Q: What does a photodiode's simulation (drift-diffusion, with HSE06's gap and AMSET on r²SCAN's bands) give for Ca5TaN5 (#57)?
A: The PD bandwidth is 3.72 GHz, the bandwidth-efficiency product is 3.72 GHz, the saturation current density J_sat is 281.8 A/cm² and the quantum efficiency at a wavelength of 355 nm is 100 %.

Q: What does a photodiode's simulation (drift-diffusion, with HSE06's gap and carriers and r²SCAN+rVV10's spectrum) give for InAsSe (C2/m) (wavelength: 850, thickness: 600, diameter: 5, bias: 1.2, gap: HSE06, bands: hse06)?
A: The PD bandwidth is 33.40 GHz, the quantum efficiency at a wavelength of 850 nm is 85 %, the bandwidth-efficiency product is 28.30 GHz and the saturation current density J_sat is 11525.2 A/cm².

Q: What does a photodiode's simulation (drift-diffusion, with HSE06's gap and AMSET on r²SCAN's bands) give for Li2BeSiO4 (Pc) (remark: for evenly absorbed light, since the calculation absorbs none)?
A: The PD bandwidth is 9.35 GHz and the saturation current density J_sat is 4640.0 A/cm².

Q: What does a photodiode's simulation (drift-diffusion, with HSE06's gap and AMSET on r²SCAN's bands) give for Hg3HfSe2Cl6 (#14)?
A: The PD bandwidth is 1.02 GHz, the bandwidth-efficiency product is 1.02 GHz, the saturation current density J_sat is 135.2 A/cm² and the quantum efficiency at a wavelength of 266 nm is 100 %.

Task: estimate the a photodiode's simulation (drift-diffusion, with HSE06's gap and carriers and r²SCAN+rVV10's spectrum) result for Hg3ZnS4 (P-43m) (wavelength: 355, thickness: 2000, diameter: 50, bias: 3, gap: HSE06, bands: hse06).
Answer: PD bandwidth 8.27 GHz, quantum efficiency at a wavelength of 355 nm 100 %, bandwidth-efficiency product 8.27 GHz and saturation current density J_sat 507.2 A/cm²

Q: What does a photodiode's simulation (drift-diffusion, with HSE06's gap and AMSET on r²SCAN's bands) give for AgZn2AlTe4 (#121)?
A: The PD bandwidth is 11.12 GHz, the bandwidth-efficiency product is 11.12 GHz, the saturation current density J_sat is 823.6 A/cm² and the quantum efficiency at a wavelength of 355 nm is 100 %.

Q: What does a photodiode's simulation (drift-diffusion, with HSE06's gap and carriers and r²SCAN+rVV10's spectrum) give for ordered Bi2Se1.5S1.5 (#26)?
A: The PD bandwidth is 1.73 GHz, the bandwidth-efficiency product is 1.65 GHz, the saturation current density J_sat is 1133.0 A/cm² and the quantum efficiency at a wavelength of 850 nm is 96 %.

Task: estimate the a photodiode's simulation (drift-diffusion, with HSE06's gap and AMSET on r²SCAN's bands) result for PtGeSe (#29).
Answer: PD bandwidth 47.32 GHz, bandwidth-efficiency product 47.32 GHz, saturation current density J_sat 5582.9 A/cm² and quantum efficiency at a wavelength of 530 nm 100 %

Q: What does a photodiode's simulation (drift-diffusion, with HSE06's gap and AMSET on r²SCAN's bands) give for AgCuTiTe3 (#12)?
A: The PD bandwidth is 14.37 GHz, the bandwidth-efficiency product is 14.367 GHz, the saturation current density J_sat is 2698.3 A/cm² and the quantum efficiency at a wavelength of 470 nm is 100 %.

Q: What does a photodiode's simulation (drift-diffusion, with HSE06's gap and AMSET on r²SCAN's bands) give for PrY3S6 (#11)?
A: The PD bandwidth is 12.46 GHz, the bandwidth-efficiency product is 11.59 GHz and the saturation current density J_sat is 2906.8 A/cm².